Calculated properties

| formula | space group | system | functional | remark | energy of substitution [eV] |
|---|---|---|---|---|---|
| Ca$_{2}$Cu$_{6}$P$_{5}$ | Fmmm, orthorhombic | Cd atom occupying a Ca lattice site, substitution level 1/4 | rev-vdW-DF2 | doubtful: it includes the strain energy of another functional's geometry | 3.31 |
| Sc$_{3}$InAlN$_{5}$ | R3m, rhombohedral | Co atom occupying an Al lattice site, substitution level 1/4 | SevenNet-l3i5+D3(BJ) (machine-learned potential) | - | 3.83 |
| ScInN$_{2}$ | P4/mmm, tetragonal | Co atom occupying an In lattice site, substitution level 1/8 | GGA-PBE | doubtful: it includes the strain energy of another functional's geometry | 0.70 |
| SnGe$_{3}$SSe$_{3}$ | Pm, monoclinic | As atom occupying a Se lattice site (next to 2 Ge and 1 Sn), substitution level 1/12 | rVV10 | - | 1.36 |